Simulation summary

In experiments on CaSb2O6 (P-31m), the band gap is 3.6 eV (layered structure). According to HSEsol, rosiaite-type CaSb2O6 has a computed band-gap energy of 4.5 eV.

At the mBJ level, rhombohedral Ca2HgB2O6 (R-3m, No. 166) shows a computed smallest valence-to-conduction band gap at the same k-point of 3.233 eV.